Q: What does PBEsol give for the (010) surface of HfSiO4 (Cmmm) (6.6 Å film) (remark: doubtful: it includes the strain energy of another functional's geometry)?
A: The γ_surf is 1.1 J/m².